Calculated properties

At the DFT (PBEsol) level, intermetallic Co2Au2In3Sn (Pmm2) shows a magnetization M of 0.22 μB/atom.